Computed values

At the DFT-r2SCAN level, Ti3GaNdPb2SrO12 (space group P1) shows an energy above the convex hull of competing phases of 31 meV per atom.
According to DFT-r2SCAN, MnSrSiO5 (space group P-1) has an energy above the convex hull of competing phases of 35 meV per atom.
At the DFT-r2SCAN level, Al3O7P (space group R3m) shows an energy above the convex hull of competing phases of 18 meV per atom.
At the DFT-HSE06 level, BiO2 (space group C2/c) (remark: with spin-orbit coupling) shows an energy above the convex hull of competing phases of 51 meV per atom.
According to r2SCAN0, Al7PtF24 (space group C2/m) has an energy above the convex hull of competing phases of 45 meV per atom.
At the DFT-r2SCAN level, Nb8Sn3SrO24 (space group P1) shows an energy above the convex hull of competing phases of 12 meV per atom.
At the DFT-r2SCAN level, Ba2LuH3O2 (space group Cccm) shows an energy above the convex hull of competing phases of 24 meV per atom.
According to DFT-r2SCAN, Ta5CN4 (space group R-3m) has an energy above the convex hull of competing phases of 40 meV per atom and a Fermi-level density of states of 0.11 per eV per atom.
At the HSE06+D3 level, ScBiS3 (space group Pnma) (remark: with spin-orbit coupling) shows an energy above the convex hull of competing phases of 32 meV per atom.
According to r2SCAN+U, Ca2NiV2O9 (space group P21/m) has an energy above the convex hull of competing phases of 89 meV per atom.
According to DFT-r2SCAN, Cu11Au7Si2 (space group Cm) has an energy above the convex hull of competing phases of 36 meV per atom.
At the r2SCAN+U+rVV10 level, Fe9Si12B3O40NH8 (space group P1) shows an energy above the convex hull of competing phases of 45 meV per atom.